* beta-Ga2O3 [C2/m], Be on Ga's site next to Ca on Ga's site, charge -1, at a 4-fold site of Ga and a 6-fold site of Ga, C1 symmetry, atom: the defect's Be, with 4 O as neighbours: PBEsol at r2SCAN's lattice Einstein wavenumber ν̃_E in the stiffest direction with the remaining atoms held fixed 621 cm⁻¹
* 4H-carborundum [P6_3mc, no. 186], complex of a P-on-Si substitution and a Ga-on-Si substitution, 4H polytype, charge 0, Cs symmetry, atom: the defect's P, with 4 C as neighbours: RPBE at r2SCAN's lattice Einstein wavenumber ν̃_E in the stiffest direction with the remaining atoms held fixed 531 cm⁻¹
* aluminium nitride (AlN), complex of an Y-on-Al substitution and a Si-on-Al substitution, charge -1, C1 symmetry, atom: the defect's Si, with 4 N and 1 Al as neighbours: r²SCAN Einstein wavenumber ν̃_E in the stiffest direction with the remaining atoms held fixed 525 cm⁻¹, ν̃_E (intermediate-stiffness axis, all other atoms fixed) 471 cm⁻¹, lowest vibrational wavenumber from the single-atom partial Hessian (all other atoms frozen) 345 cm⁻¹
* gallium(III) nitride (GaN), complex of the Ga vacancy and a S-on-N substitution, charge -2, Cs symmetry, atom: the defect's S, with 3 Ga as neighbours: r²SCAN Einstein wavenumber ν̃_E in the stiffest direction with the remaining atoms held fixed 372 cm⁻¹, ν̃_E (intermediate-stiffness axis, all other atoms fixed) 365 cm⁻¹, lowest vibrational wavenumber from the single-atom partial Hessian (all other atoms frozen) 294 cm⁻¹
* monoclinic HfO2 [P21/c], N on O's site next to Sn on Hf's site, charge +2, at a 3-fold site of O, C1 symmetry, atom: the defect's N, with 1 O and 2 Hf as neighbours: r²SCAN Einstein wavenumber ν̃_E in the stiffest direction with the remaining atoms held fixed 771 cm⁻¹, ν̃_E (intermediate-stiffness axis, all other atoms fixed) 587 cm⁻¹, lowest vibrational wavenumber from the single-atom partial Hessian (all other atoms frozen) 350 cm⁻¹
* α-aluminium oxide, P-on-O substitution, charge 0, C2 symmetry, atom: the defect's P, with 4 Al as neighbours: PBEsol at r2SCAN's lattice Einstein wavenumber ν̃_E in the stiffest direction with the remaining atoms held fixed 585 cm⁻¹
* boron nitride (BN) [F-43m, no. 216], complex of the B vacancy and a C-on-N substitution, charge -1, nearly C3v symmetry, atom: the defect's C, with 3 B as neighbours: HSE06 at r2SCAN's lattice Einstein wavenumber ν̃_E in the stiffest direction with the remaining atoms held fixed 997 cm⁻¹
* sinoite (disilicon dinitride oxide), complex of a F-on-O substitution and an Al-on-Si substitution, charge 0, C1 symmetry, atom: the defect's Al, with 3 N and 1 F as neighbours: r²SCAN Einstein wavenumber ν̃_E in the stiffest direction with the remaining atoms held fixed 584 cm⁻¹, ν̃_E (intermediate-stiffness axis, all other atoms fixed) 561 cm⁻¹, lowest vibrational wavenumber from the single-atom partial Hessian (all other atoms frozen) 400 cm⁻¹
* diamond (carbon), complex of a C self-interstitial and a Si substitutional, charge +1, C1 but nearly Cs symmetry, atom: the defect's C, with 3 C as neighbours: r²SCAN Einstein wavenumber ν̃_E in the stiffest direction with the remaining atoms held fixed 1453 cm⁻¹, ν̃_E (intermediate-stiffness axis, all other atoms fixed) 1251 cm⁻¹, lowest vibrational wavenumber from the single-atom partial Hessian (all other atoms frozen) 743 cm⁻¹
* zinc-blende InP [F-43m], B on In's site next to interstitial H, charge -1, C3v symmetry, atom: the defect's H, with 1 B as neighbours: r²SCAN (remark: the defect has a further local mode, which wasn't calculated) Einstein wavenumber ν̃_E in the stiffest direction with the remaining atoms held fixed 2311 cm⁻¹, ν̃_E (intermediate-stiffness axis, all other atoms fixed) 987 cm⁻¹, lowest vibrational wavenumber from the single-atom partial Hessian (all other atoms frozen) 987 cm⁻¹
* anatase TiO2 [I41/amd], Mg on Ti's site next to interstitial H, charge -1, C1 but nearly Cs symmetry, atom: the defect's H, with 1 O as neighbours: r²SCAN Einstein wavenumber ν̃_E in the stiffest direction with the remaining atoms held fixed 3515 cm⁻¹, ν̃_E (intermediate-stiffness axis, all other atoms fixed) 930 cm⁻¹, lowest vibrational wavenumber from the single-atom partial Hessian (all other atoms frozen) 671 cm⁻¹
* hexagonal lanthanum(III) oxide [P-3m1, no. 164], complex of an O self-interstitial and a Zr-on-La substitution, charge +2, at a 6-fold site of O, C1 symmetry, atom: the defect's O, with 1 O, 1 Zr and 3 La as neighbours: r²SCAN Einstein wavenumber ν̃_E in the stiffest direction with the remaining atoms held fixed 715 cm⁻¹, ν̃_E (intermediate-stiffness axis, all other atoms fixed) 409 cm⁻¹, lowest vibrational wavenumber from the single-atom partial Hessian (all other atoms frozen) 161 cm⁻¹
* monoclinic zirconium oxide, Al-on-Zr substitution, charge -1, C1 symmetry, atom: the defect's Al, with 6 O as neighbours: RPBE at r2SCAN's lattice Einstein wavenumber ν̃_E in the stiffest direction with the remaining atoms held fixed 384 cm⁻¹
* cubic scandium(III) oxide, complex of interstitial H and a Zr-on-Sc substitution, charge 0, C1 symmetry, atom: the defect's H, with 1 Zr, 3 Sc and 6 O as neighbours: r²SCAN Einstein wavenumber ν̃_E in the stiffest direction with the remaining atoms held fixed 1397 cm⁻¹, ν̃_E (intermediate-stiffness axis, all other atoms fixed) 1261 cm⁻¹, lowest vibrational wavenumber from the single-atom partial Hessian (all other atoms frozen) 831 cm⁻¹